First-principles data

[PBE+D3(BJ)] Se (P3121), -0.75% biaxial strain in the (0001) plane: calculated E_gap = 0.37 eV; vs expt.: unstrained Se (hexagonal, P3121): band gap 1.74 eV (300 K)
[r2SCAN+rVV10] Sb₂AlP₃ (Cm): density of states within about 0.4 eV of the Fermi energy = 0.281 states/eV per atom
[PBEsol] SnSi2O6 (C222), on the lattice of GeSi2O6 (remark: doubtful): hole conductivity effective mass (directional harmonic mean) = 2.117 m0
[RPBE] HfZrGeSnO₈ (I4̄): volume per atom = 11.5 Å3/atom
[LDA] MoNb₂CN₂ (P6̄m2): E_form = -1.08 eV/atom
[PBEsol] Cd₅Zn₃SSe₇ (R3m): E_form = -0.58 eV/atom
[MS2] BiSb₃Se₆, free-standing 2D crystal: electron affinity χ = 4.86 eV
[HSE06@PBE] GeSi₂O₆ (C222), at 2 GPa: calculated E_gap = 6.51 eV
[r2SCAN] SrCu₂Sb₂ (strontium copper antimonide) (P4/nmm), +1% biaxial strain in the (001) plane, other dimensions held: mean distance to the closest neighbouring atom = 2.802 Å, minimum distance from Sr to its nearest neighbors = 3.440 Å, distance from Sr to its farthest first-shell neighbor = 3.944 Å
[MACE-MPA-0 (machine-learned potential)] Hf₂ZrNbO₈ (hafnium zirconium niobium oxide) (Pmm2), -2.4% biaxial strain in the (010) plane: total energy per atom referenced to zero strain = 11.77 meV atom⁻¹, average in-plane stress (σ_xx + σ_yy)/2 (tensile > 0) = -7.168 GPa
[PBEsol] TaPtSi₂ (tantalum platinum silicide) (Pmn2₁): E_form = -0.46 eV/atom
[r2SCAN+rVV10] Al2B4N5P (Cm): volume per atom = 10.2 Å3/atom
[PBEsol] Rb₂CuCl₄ (rubidium tetrachlorocuprate(II)) (Cmce), +2% biaxial strain in the (001) plane: distance from Rb to its farthest first-shell neighbor = 3.572 Å, (001) out-of-plane strain = -0.891 %
[PBEsol] SnPtS4, sheet: ionisation energy = 6.04 eV
[MACE-MPA-0 (machine-learned potential)] Bi2CoFeO6 (R3): bulk modulus K = 73 GPa
[PBE] Cd₃HgZn₂Te₆ (cadmium mercury zinc telluride) (P3m1), at 4.5 GPa: conduction-band effective mass = 0.06 m0
[PET-OMat-S (machine-learned potential)] TaMo₂C₃ (tantalum molybdenum carbide) (P6̄m2): volume per atom = 10.8 Å3/atom
[PBEsol] W₂MoSi₆ (tungsten molybdenum silicide) (C222), +1% biaxial strain in the (001) plane: volume per atom = 13.5 Å3/atom
[PBEsol] cubic Mn₃Ga (Fm3̄m): density of states within about 0.2 eV of the Fermi energy = 1.047 states/eV per atom, mean magnitude of the group velocity on the Fermi surface = 1.512 10⁵ m/s, largest single-site spin moment (m_max) = 2.479 Bohr magnetons; vs expt.: Mn3Ga (D0_22, I4/mmm): ordered moment 3.29 μB (for Mn, 2b site, total magnitude, tilted 21 deg from c-axis, neutron diffraction)
[r2SCAN] SnSe₂ (tin(IV) selenide), free-standing 2D crystal: calculated E_gap = 1.09 eV
[PBEsol] cubic SrVO₃ (Pm3̄m), +2.4% biaxial strain in the (110) plane: total magnetic moment per atom = 0.00 Bohr magnetons per atom
[PBE] Hf2CoNi2Si4 (Imm2), at 2.5 GPa: a = 3.864 Å, b-axis length = 6.476 Å, cell parameter along the c axis = 10.98 Å, calculated density = 7.805 g cm⁻³, mean distance to the closest neighbouring atom = 2.395 Å, minimum distance from Co to its nearest neighbors = 2.304 Å
[PBE0] Li₂TiO₃ (lithium metatitanate) (Immm), +3.38% shear strain between [001] and [100]: calculated smallest direct gap = 4.644 eV
[HSE06@PBE] ordered Ga₀.₈₇₅Al₀.₁₂₅N (Cm), -0.5% uniaxial strain along [010]: calculated smallest direct gap = 3.210 eV